DFT results

We ran PBE on rock-salt CaS [Fm-3m] and found that its shear modulus (Hill average) is 39.43 GPa, its Young's modulus (Hill average) is 96.17 GPa, its elastic constant C11 is 123.8 GPa, its elastic constant C12 is 23.89 GPa and its elastic constant C44 is 33.65 GPa.
We ran PBEsol on zinc-blende BeS [F-43m, no. 216] (-1.5% [111] uniaxial strain) and found that its shear modulus (Hill average) is 67.03 GPa, its Young's modulus (Hill average) is 164.7 GPa, its energy relative to the unstrained cell is 2.112 meV/atom, its uniaxial stress, positive in tension is -2.975 GPa and its Poisson's ratio (Hill average) is 0.229.
We ran PBEsol on half-Heusler LiInSi and found that its shear modulus (Hill average) is 43.72 GPa, its Young's modulus (Hill average) is 103.7 GPa, its elastic constant C11 is 104.7 GPa, its elastic constant C12 is 30.23 GPa, its elastic constant C44 is 48.68 GPa and its Poisson's ratio (Hill average) is 0.186.
We ran PET-OMAD-S (machine-learned potential) on Hf2TiN3 [I4/mmm] and found that its shear modulus (Hill average) is 157.1 GPa, its Young's modulus (Hill average) is 392.9 GPa, its elastic constant C11 is 480.2 GPa, its elastic constant C12 is 221.6 GPa, its elastic constant C13 is 116.6 GPa and its elastic constant C33 is 500.4 GPa.